r2SCAN run on MnPd15PS15 in P1, (011) surface finished: surface energy per unit area = 1.0 J/m^2
r2SCAN run on Ba2Zr2Al7Te in P-3m1 finished: rigidity modulus = 34 GPa, E = 83 GPa
r2SCAN run on V4Ru2Pt3 in I4/mmm, No. 139 finished: bulk elastic modulus = 241 GPa
r²SCAN+rVV10 run on HgSn7S8 (110) in Pmc21, No. 26 finished: surface energy per unit area = 0.4 J/m^2
G₀W₀@r²SCAN (with r²SCAN's spin-orbit coupling added) run on K4LaBi3S8 in R-3m finished: calculated G0W0+SOC direct band gap = 2.27 eV, calculated energy difference between the lowest direct and fundamental quasiparticle gaps (G₀W₀ including spin–orbit coupling) = 0.23 eV
r2SCAN run on LaCeN2 in R-3m, No. 166 finished: rigidity modulus = 73 GPa, E = 183 GPa
G₀W₀@r²SCAN, before the exciton run on BaCdSiSe4 in Ama2 finished: one-shot GW bandgap before subtracting the exciton binding energy = 3.66 eV
r2SCAN run on NiPtGe (110) in P4/nmm, No. 129, spin-paired calculation finished: surface energy per unit area = 1.4 J/m^2